Computed values

LDA on r²SCAN+rVV10 geometries run on unsupported (101) nanosheet comprising 6 cationic layers of t-HfO₂ (P42/nmc), indexed on a 3.6 × 3.6 × 5.2 Å cell, bare, doped with 1 Ta for Hf and 1 N for O per 45 Å² cell, dopants in the outermost cation layer (remark: not checked against measurements; the doped film is only metastable) finished: solution energy (taking up monoclinic TaON and giving off monoclinic HfO2) = 0.365 eV per Ta, change in vacuum-level discontinuity on dopant incorporation (surface near the dopants minus remote surface) = 0.06 eV